First-principles data

r2SCAN run on LiSr2NiN2 in P42/mnm finished: bulk elastic modulus = 70 GPa
r2SCAN+rVV10 run on InGe2Te3 in Immm finished: mass per unit volume = 6.49 g/cm³, formation energy with respect to competing phases = 92 meV atom⁻¹, crystal binding energy relative to isolated atoms = 3.16 eV/atom, density of states at the Fermi energy = 0.38 per eV per atom
OFR2 run on Pt₂Ge₃ in Pnma finished: enthalpy of formation = -0.42 eV/atom
HSE06 run on Ca2Ga2Se2S3 in P-3m1 finished: calculated band-gap energy = 1.87 eV